First-principles data

Ba2GaTiSe5 (space group Cmc2_1, No. 36) was studied in hybrid DFT (HSE06), where its calculated Eg (direct) equals 1.85 eV. Within hybrid DFT (HSE06), KLi2AsO4 (space group I-42m, No. 121) is found to have a calculated Eg (direct) of 6.45 eV and a calculated energy gap including spin-orbit interaction of 6.22 eV. Na3In2CrO6 (space group C2/m) was studied in hybrid DFT (HSE06), where its calculated Eg (direct) equals 3.83 eV. Within hybrid DFT (HSE06), Ag3TcBr7 (space group Cm, No. 8) is found to have a calculated Eg (direct) of 1.96 eV. Within r2SCAN+rVV10, C36H28N2NiO2 (space group P-1, No. 2) is found to have a calculated Eg (direct) of 1.72 eV. Li4InSbO6 (space group C2, No. 5) was studied in hybrid DFT (HSE06), where its calculated Eg (direct) equals 5.05 eV, its calculated energy gap including spin-orbit interaction equals 4.85 eV and its calculated lowest direct energy gap with spin–orbit effects equals 5.05 eV. Cd2FeSbO6 (space group R3, No. 146) was studied in hybrid DFT (HSE06), where its calculated Eg (direct) equals 2.87 eV and its calculated energy gap including spin-orbit interaction equals 2.87 eV. Within hybrid DFT (HSE06), RaSn3S4 (space group Pm, No. 6) is found to have a calculated Eg (direct) of 1.32 eV, a calculated energy gap including spin-orbit interaction of 1.27 eV and a calculated lowest direct energy gap with spin–orbit effects of 1.27 eV. Within hybrid DFT (HSE06), NaLiSnBr4 (space group Imma) is found to have a calculated Eg (direct) of 3.59 eV, a calculated energy gap including spin-orbit interaction of 3.28 eV and a calculated lowest direct energy gap with spin–orbit effects of 3.51 eV. Within hybrid DFT (HSE06), Zr(HPO3)2 (space group P-3m1, No. 164) is found to have a calculated Eg (direct) of 6.05 eV and a calculated energy gap including spin-orbit interaction of 6.04 eV. TlSrO2Br (space group P2_1/m, No. 11) was studied in hybrid DFT (HSE06), where its calculated Eg (direct) equals 3.67 eV, its calculated energy gap including spin-orbit interaction equals 3.18 eV and its calculated lowest direct energy gap with spin–orbit effects equals 3.65 eV. Fr3TcO3 (space group P2_1/m, No. 11) was studied in hybrid DFT (HSE06), where its calculated Eg (direct) equals 2.32 eV. Within hybrid DFT (HSE06), CsBe2SbCl8 (space group R-3, No. 148) is found to have a calculated Eg (direct) of 4.33 eV, a calculated energy gap including spin-orbit interaction of 3.91 eV and a calculated lowest direct energy gap with spin–orbit effects of 4.01 eV. Cs2CuAuH6 (space group I4/mmm, No. 139) was studied in hybrid DFT (HSE06), where its calculated Eg (direct) equals 3.19 eV, its calculated energy gap including spin-orbit interaction equals 3.03 eV and its calculated lowest direct energy gap with spin–orbit effects equals 3.22 eV. Within hybrid DFT (HSE06), Na2TlMnI6 (space group R3) is found to have a calculated Eg (direct) of 0.64 eV. Within DFT (r2SCAN), Re2P5 (space group P-1, No. 2) is found to have a calculated Eg (direct) of 0.65 eV and a calculated energy gap including spin-orbit interaction of 0.61 eV. C20H12N4NiS8 (space group P-1, No. 2) was studied in hybrid DFT (HSE06), where its calculated Eg (direct) equals 0.57 eV. Zn3GeF8 (space group Cm, No. 8) was studied in hybrid DFT (HSE06), where its calculated Eg (direct) equals 6.15 eV and its calculated energy gap including spin-orbit interaction equals 5.53 eV. AgCuGa2Te2Se2 (space group C2, No. 5) was studied in hybrid DFT (HSE06), where its calculated Eg (direct) equals 1.19 eV, its calculated energy gap including spin-orbit interaction equals 1.03 eV and its calculated lowest direct energy gap with spin–orbit effects equals 1.03 eV. Within r2SCAN+U, Sr2Co(OH)6 (space group P21/c) is found to have a calculated Eg (direct) of 3.71 eV. Within r2SCAN+U, Cu2PtO4 (space group C2/m, No. 12) is found to have a calculated Eg (direct) of 0.62 eV and a calculated energy gap including spin-orbit interaction of 0.53 eV. BaLaZnRuO6 (space group I-4) was studied in hybrid DFT (HSE06), where its calculated Eg (direct) equals 2.68 eV. Within hybrid DFT (HSE06), PbHgMnCl6 (space group P-31c, No. 163) is found to have a calculated Eg (direct) of 3.60 eV and a calculated energy gap including spin-orbit interaction of 3.34 eV. Within hybrid DFT (HSE06), C32H32Br2N4Pd (space group P-1) is found to have a calculated Eg (direct) of 3.74 eV and a calculated energy gap including spin-orbit interaction of 3.66 eV.